La2Ti2O7 [P21] was studied in r2SCAN meta-GGA, where its computed bandgap energy equals 3.31 eV. Experimentally, it has an optical gap of 4.0 eV.
Within HSE06 hybrid DFT, orthorhombic Cl₂I₂Ta [Immm] is found to have a computed bandgap energy of 2.00 eV.
defect chalcopyrite CdAl2Te4 [I-4] was studied in HSE06 hybrid DFT, where its computed bandgap energy equals 2.52 eV.
Within HSE06 hybrid DFT, trigonal Al₂Ge₂Sr [P3̄m1] is found to have a computed bandgap energy of 0.00 eV.
Within HSE06 hybrid DFT, cubic AlO₆SbSr₂ [Fm3̄m] is found to have a computed bandgap energy of 4.19 eV.
orthorhombic O₂₃Pb₂₄S [Amm2] was studied in HSE06+D3, where its computed bandgap energy equals 1.86 eV.
Within r2SCAN meta-GGA, hexagonal Mg₃Pd₂Sc₃ [P6̄2m] is found to have a computed bandgap energy of 0.00 eV.
Within r2SCAN meta-GGA, In(OH)3 [R-3] is found to have a computed bandgap energy of 3.57 eV. In experiments on In(OH)3 (Im-3), the band gap is 5.17 eV.
Within HSE06 hybrid DFT, monoclinic dithionitronium hexafluoroarsenate ((NS₂)(AsF₆)) [C2/m] is found to have a computed bandgap energy of 3.34 eV.
Within HSEsol, monoclinic Hf₇Mg₁₆O₃₂Tc [C2/m] is found to have a computed bandgap energy of 3.60 eV.
rhombohedral Hf₂Li₄O₁₂Si₃ [R3̄c] was studied in evGW0, where its computed bandgap energy equals 7.84 eV.
tetragonal As₈Ca₃MnO₃₂Zr₄ [I4̄2m] was studied in B3LYP, where its computed bandgap energy equals 4.40 eV.
Within r2SCAN+rVV10, monoclinic AgHg₂InSe₄ [Cm] is found to have a computed bandgap energy of 0.00 eV.
orthorhombic ErO₃Sm [Pnma] was studied in r2SCAN+rVV10 (remark: 4f levels left out), where its computed bandgap energy equals 5.41 eV.
orthorhombic BiInTe [Pnma] was studied in HSE06 hybrid DFT, where its computed bandgap energy equals 0.96 eV.
Within r2SCAN+U, CdMnTeO6 [P312] is found to have a computed bandgap energy of 2.55 eV.
monoclinic Al₄KLi₃Se₆ [C2/m] was studied in HSE06 hybrid DFT, where its computed bandgap energy equals 2.27 eV.
Within r2SCAN+rVV10, tetragonal BaCa₂O₇Ti₂ [I4/mmm] is found to have a computed bandgap energy of 2.17 eV.
Within r2SCANh, tetragonal Hg₇Mg₈S₃₂SnZn₁₆ [P4̄2m] is found to have a computed bandgap energy of 1.39 eV.
Within r2SCANh, triclinic Al₇GaO₄₄Te₁₆ [P1] is found to have a computed bandgap energy of 4.01 eV.
Within HSE06 hybrid DFT, rhombohedral As₂S₄Sn₃Te₂ [R3̄m] is found to have a computed bandgap energy of 0.23 eV.
cubic BeCd₃Te₄ [P4̄3m] was studied in HSE06 hybrid DFT, where its computed bandgap energy equals 2.03 eV.
Sb4Te5Se [Cm] was studied in HSE06 with spin-orbit coupling, where its computed bandgap energy equals 0.00 eV.
Within HSEsol, trigonal Ag₂CaTe₂ [P3̄m1] is found to have a computed bandgap energy of 1.78 eV.